Computed values

Task: estimate the ωB97X-D3(BJ) result for gaseous Mn(CF3)(CO)4⁺ (doublet, cation of: tetracarbonyl(trifluoromethyl)manganese) (remark: a ground state's spin is unsure).
Answer: lowest Hirshfeld spin population on one carbonyl ligand -0.02 and highest Hirshfeld spin population on one carbonyl ligand 0.04